According to B3LYP, RbKP6 (space group P4/nbm) (remark: doubtful: it includes the strain energy of another functional's geometry) has a ΔE relative to the I422 configuration of -1.333 meV/atom.

According to r2SCAN, LiVPtHg (space group F-43m) has a cell volume per atom of 15.1 A^3/atom.

At the r2SCAN level, cubic Ni3AuO (space group Pm-3m, No. 221) shows an E_f of -0.26 eV per atom.

According to HSE06, monoclinic ScAgV2O7 (space group C2, No. 5) (-1.6% uniaxial strain along [100]) has a first-shell Ag bond distance (max.) of 2.392 Å and a mean lateral strain ε_lat of 0.617 %.